Calculated properties

When interstitial H in wurtzite AlN (P63mc) (in its lowest form at each charge) is calculated with DD-r2SCAN (remark: not checked against measurements), the relaxation volume at charge -1, Fermi level at the top of the valence band is 4.0 Å3, the relaxation volume of the defect with charge -1, electron chemical potential at the CBM is -3.1 Å3, the dΔE_f/dε for (001) in-plane biaxial strain (positive in tension), q = -1, ε_F = 0 at the VBM is -125 meV/% and the rate of change of formation energy with axial tensile strain, stress applied along [100] only, charge -1, electron chemical potential at the valence band maximum is -44 meV/%.
We ran r2SCAN ΔSCF on interstitial F in alpha-quartz SiO2 (P3221) (charge -1, atom: O with 2 Si at 1.58 to 1.73 Å, 3.4 Å from the defect) (remark: such values missed their lab check) and found that its O 1s core-electron binding energy shift (ΔCEBE) relative to the pristine lattice is -2.30 eV, its O 1s initial-state CLS vs. defect-free bulk is -2.14 eV and its core-hole screening component of the oxygen 1s XPS chemical shift vs. the defect-free crystal is -0.16 eV.
We ran transition-state theory on HSE06-D3(BJ)//r2SCAN+rVV10 with a CCSD(T) cluster correction on the reaction H(g) + H* → H2(g) (abstraction by a radical) at a surface C atom on H-covered diamond(111) (0.88 nm² surface cell) (remark: r2SCAN+rVV10 missed its lab check on barriers) and found that its log10 of the rate in s⁻¹ per unoccupied site for gas-phase reactant at 1 Torr crossing the barrier at 700 °C is 4.2, its log10 of the rate in s⁻¹ per unoccupied site for gas-phase reactant at 1 Torr crossing the barrier at 900 °C is 4.4 and its log10 of the rate in s⁻¹ per unoccupied site for gas-phase reactant at 1 Torr crossing the barrier at 1100 °C is 4.6.
When WCl5 adsorbed on a full inhibitor layer of (dimethylamino)trimethylsilane (bound by SiMe3(NMe2) → SiC5H14N* + ½ H2; 2.0 per nm²) on W(110) (clean surface) (1.48 nm² supercell) is calculated with transition-state theory on rev-vdW-DF2//r2SCAN+rVV10 (remark: not checked against measurements; the inhibitors move aside, over an unknown barrier; with estimated vibrations), the Arrhenius desorption activation energy of the intact molecule at 400 °C is 4.51 eV, the log10 of the molecular desorption rate constant in s⁻¹ at 250 °C is -25.9, the log10 of the molecular desorption rate constant in s⁻¹ at 400 °C is -16.2 and the log10 of the molecular desorption rate constant in s⁻¹ at 550 °C is -10.1.
When the gas-phase reaction ZrF(OMe)3 → Zr(OMe)3 + F is calculated with a collision-limit estimate on r2SCAN-D4//PBE0-D3(BJ) (remark: not checked against measurements), the common logarithm of an upper bound on the high-pressure-limit rate constant in s⁻¹ at 200 °C is -52.8, the common logarithm of an upper bound on the high-pressure-limit rate constant in s⁻¹ at 300 °C is -40.5 and the common logarithm of an upper bound on the high-pressure-limit rate constant in s⁻¹ at 400 °C is -31.8.
We ran LAK on r2SCAN geometries on an O atom (neighbours Ga at 1.87 Å (which has 3 O), Zn at 2.04 Å (4 O), In at 2.18 Å (5 O), In at 2.29 Å (6 O); 3.25 Å from the defect) at an O vacancy (charge 0; the missing O was bonded to 1 In and 2 Ga; nearest metals Ga at 1.7 Å, In at 2.0 Å, Ga at 2.1 Å, Ga at 3.0 Å and Zn at 3.3 Å) in melt-quenched amorphous InGaZnO₄ (quench rate 270 K/ps) (remark: such values missed their lab check; a learned potential made the glass; the sign means little, as η is near 1) and found that its NQCC C_Q for ¹⁷O is -2.54 MHz and its asymmetry parameter of the nuclear quadrupole interaction is 0.88.
When the Al self-interstitial (Alᵢ) in cubic scandium trialuminide (No. 221) (most favourable hollow-site position identified, excluding dumbbell configurations) is calculated with r2SCAN, the point-defect relaxation volume from a 108-site supercell calculation is 25.9 Å3.
We ran r2SCAN+rVV10 on wurtzite GaN containing 20.8 at.% scandium relative to total cations (unstressed, one Ga₃₈Sc₁₀N₄₈ SQS, +P to −P along the lowest unconstrained path located, 48 f.u. switched) and found that its average volume per cation in the transition-state structure is 24.30 Å3, its saddle-point c/a ratio is 1.615 and its calculated electronic band gap (at the transition state) is 2.45 eV.
When wurtzite ZnO containing 50 at.% calcium relative to total cations (zero stress, one Zn₂₄Ca₂₄O₄₈ special quasirandom structure (SQS)) is calculated with r2SCAN+rVV10 (remark: not checked against measurements), the lattice parameter a is 3.605 Å and the lattice parameter c is 4.944 Å.
When Au_4 on clean distorted-cubic TaN(100) (adsorbed without reacting with the surface) is calculated with RPBE (remark: the same calculation in r2SCAN+rVV10 missed its lab check; the thin slab's layers came apart, and that gain counts as binding; a larger cell may hold a lower, longer shape; a soft, vacancy-free slab, unlike the real crystal), the energy of the heaped or upright form less the flat-lying form is -0.28 eV.
We ran ωB97M-V//ωB97X-D3(BJ) on gaseous Et2O (name: diethyl ether) and found that its energy change of the cation on relaxation from the neutral geometry is -0.21 eV.
When interstitial molecular O₂ in amorphous indium gallium oxide (In:Ga = 1:2) (vs. gas-phase O₂, Fermi level set to the CB edge, site by a void, relaxed structure for q = 0: triplet O₂, zero metal coordination on each O) is calculated with HISS (remark: a learned potential made the glass; not checked against measurements, and a related check on crystals missed; without dispersion; one site in one model), the E_f (q = 0) is 1.37 eV and the E_f (q = -1) is -0.19 eV.
We ran r2SCAN on a vacancy of Ni in amorphous Ni50Ta50 (mean over sites) (remark: not checked against measurements; a learned potential made the glass; only 2 sites gave a value; sites were chosen for an easy hop of the host's atom) and found that its E_f (vs. bulk Ni) is 1.20 eV.
When interstitial Cl (Clᵢ) diffusion in tetragonal titanium trialuminide (No. 139) (1 bar Cl₂ atmosphere, fastest transport direction, lying in the (001) plane, ideal dilute solution assumed, compound formation excluded) is calculated with PBEsol + harmonic transition-state theory on rescaled r2SCAN geometries and vibrations (remark: not checked against measurements), the log₁₀[Φ/(atoms m⁻¹ s⁻¹)] at 100 °C is -31.7, the log₁₀[Φ/(atoms m⁻¹ s⁻¹)] at 400 °C is -9.8 and the log₁₀[Φ/(atoms m⁻¹ s⁻¹)] at 800 °C is 0.5.
We ran HSE06-D3//r2SCAN+rVV10 on Sn(NMe2)4 adsorbed on hydroxylated monoclinic HfO2(-111), with 2.3 terminal OH, 2.3 bridging OH and 2.3 H2O per nm² (coverage 0.76 per nm², reacted: SnC8H25N4 (with H from the surface, on Hf and O)) (remark: not checked against measurements; other products may be lower) and found that its reaction energy for chemisorption from the gas, with reaction at the surface (negative = exothermic) is -2.69 eV.
We ran PBE0-D3(BJ)/SMD//B3LYP-D4 on the wet-etch step in which aqueous HF₂⁻ breaks the Ti-O bond of the TiO₂ cluster model TiF₃-OTi(OH)₃ (3 extra explicit H2O, [etchant] = 1 M, incoming ligand coordinates to the metal first) (remark: this method missed its lab check; the metal has fewer neighbors than in many solids, so may react far more easily than its film; the metal may hold too few waters; ωB97M-V's barriers on metals are below measured ones; forms with a further bridge, which can be much lower, were left out) and found that its Gibbs free energy barrier at 25 °C (largest rise from the reactants or any preceding minimum) is 35.8 kJ mol⁻¹ and its log10 of the Eyring rate constant per bond (s⁻¹) at 25 °C and 1 M etchant is 6.5.
We ran r2SCAN+rVV10 on the band of the symmetric C-H stretch of CH2 bonded to C and S (one mode per cell) at the reacting site after the step EtSH → SEt* + H* (EtSH dissociates at a bond to H) on bare Cu(111) (0.9 nm² cell) (remark: such values missed their lab check in r2SCAN+rVV10; the product may have lower forms) and found that its band position (harmonic approximation) is 2975 1/cm, its anharmonic frequency (Morse estimate) is 2843 1/cm and its harmonic freq. (deuterated, H → D) is 2168 1/cm.
We ran TASK on oxygen vacancy with incorporated hydrogen near the interface between amorphous HfO₂ and the amorphous InGaZn₄O₇ beneath it (in the amorphous HfO₂, 1.0 Å away from interface 1) (remark: one site in one model; shallow levels aren't counted; the passivant doesn't stay bonded at the defect; includes a wider rearrangement of the stack; its depth differs with its charge) and found that its preferred charge state for a Fermi level at the valence band top of amorphous InGaZn₄O₇ is 3 e and its defect charge state with the Fermi level at the conduction band edge of amorphous InGaZn₄O₇ is 1 e.
We ran one-shot HSE06 on r2SCAN+rVV10 orbitals and geometries on an unsupported (001) nanosheet comprising 6 cationic layers of orthorhombic Pca21-ZrO₂ (1 adsorbed H₂O per face in a 27 Å² cell, negative face given 1 H⁺ taken from the positive face, polar direction c) (remark: not checked against measurements; sensitive to the arrangement of H; the k-mesh can miss a band edge) and found that its E_vac − E_CBM(bulk) at the positive polar face is 1.93 eV and its electron affinity χ of the negatively poled surface, referenced to the bulk conduction band minimum is 0.96 eV.
We ran PBEsol on Mn on the Ti site (Mn_Ti) in rocksalt titanium nitride (remark: not checked against measurements) and found that its on-site magnetic moment of the solute is 3.1 μ_B, its ΔM_tot (defective minus pristine cell) is 3.5 μ_B, its dE_f/dε for biaxial strain in the (001) plane, tension positive is 10 meV/% and its dE_f/dε (uniaxial stress ∥ [100], tensile ε > 0) is 4 meV/%.
When an In atom (bonded to 5 O at 2.08 to 2.28 Å) in non-crystalline In–Ga–Zn oxide with [In]:[Ga]:[Zn] = 2:2:1 (pristine, quenched model 2) is calculated with r2SCAN (remark: such values missed their lab check, which had only other elements; a learned potential made the glass), the nuclear quadrupole interaction constant C_Q(¹¹⁵In) is -188 MHz and the asymmetry parameter of the nuclear quadrupole interaction is 0.78.
When an isolated neutral P–Ag atom pair (lowest state found, referenced to the free atoms) is calculated with scalar-relativistic Hartree-Fock (remark: not checked against measurements), the E_int at R = 1.2 Å is 43.35 eV, the E_int at R = 1.3 Å is 28.43 eV, the E_int at R = 1.4 Å is 18.86 eV, the E_int at R = 1.5 Å is 12.54 eV, the E_int at R = 1.6 Å is 8.272 eV and the E_int at R = 1.8 Å is 3.338 eV.
We ran r2SCAN on a Zn atom (bonded to 4 O and 1 H; to 4 O without the defect; 1.71 Å from the defect) at interstitial H (charge -1; as H on metal; nearest metals Zn at 1.6 Å, Zn at 1.7 Å, In at 2.7 Å, In at 3.4 Å and Ga at 3.6 Å) in amorphous In-Ga-Zn oxide (In:Ga:Zn = 5:1:6) (remark: not checked against measurements; a learned potential made the glass; usually not the lowest form at this charge; includes a lasting rearrangement of the glass; without the cell's charged background, about 0.2 eV higher per unit of positive charge; with the core hole its sign may differ) and found that its initial-state zinc 1s core-electron binding energy minus its mean value in the film without defects is -0.03 eV and its initial-state chemical shift of the Zn 1s XPS binding energy from the same atom's defect-free value is -0.17 eV.
When Mg on Zn's site next to a vacancy of Zn in wurtzite ZnO (P63mc) (charge 0, spin 1, about C1 symmetry, nucleus: Zn with 4 O at 1.94 to 2.01 Å, 5.31 Å from the atom with the most spin) is calculated with DD-PBE0 on HSE06 geometries, the ⁶⁷Zn electric quadrupole coupling e²qQ/h is 17.2 MHz and the spin density integrated over the atom's Voronoi cell is 0.005 electrons.